[PET-OMat-S (machine-learned potential)] IrCoPd2As2 in Pmn21: formation enthalpy = -0.26 eV/atom
[HSE06@PBE] In2S3 in R-3c, (0001) surface, 5.9 Å film: computed smallest valence-to-conduction band gap at the same k-point = 2.294 eV; vs experiment: bulk In2S3 (β, tetragonal, spinel type, I41/amd): smallest direct gap 2.03 eV
[PBE+D3(BJ)] WSSe in R3m, #160, 2D sheet, 4-layer: energy of cleavage = 0.67 J m-2
[DFT-PBEsol] TiSe2 (titanium(IV) selenide), 2D sheet: computed band gap = 0.00 eV
[DFT-PBEsol] CuTe2I(1 1 0) surface in P21/c, #14, film thickness 8.0 Å (remark: doubtful: the gap is so narrow that the bands may be crossed or inverted): computed smallest valence-to-conduction band gap at the same k-point = 0.129 eV; vs experiment: bulk CuTe2I (P21/c): optical gap 1.2 eV (single crystal, 298 K, spectral reflectance)
[DFT-HSE06] corundum-type In2O3 in R-3c, (0001) surface, 9.7 Å film: electron affinity = 4.62 eV; vs experiment: In2O3 (Ia-3): electron affinity 4.5 eV
[DFT-PBEsol] CsKGeF6 in P3m1, #156: mean electronic dielectric constant ε∞ = 2.099, long-wavelength index of refraction (isotropic average) = 1.449, refractive index difference ne − no = -0.020
[DFT-PBEsol] PbAs2O6 in P-31m, #162: bulk modulus B0 = 121 GPa
[Tersoff (force field)] CSi2(0 1 0) surface in C2/m, #12, film thickness 9.7 Å: specific surface energy = 1.53 J m-2
[r2SCAN+SOC] indium gallium aluminum phosphide (In2GaAl2P5) in R3m, #160, (11-20) face, film thickness 8.0 Å (remark: doubtful: it includes the strain energy of another functional's geometry): specific surface energy = 0.80 J m-2
[DFT-PBE] SnSiO4 in I-4, (100) surface, 5.3 Å film: E_vac − E_VBM = 7.71 eV
[SevenNet-0 (machine-learned potential)] InGa3P2As2 in Fmm2, #42: volume = 23.4 Å^3/atom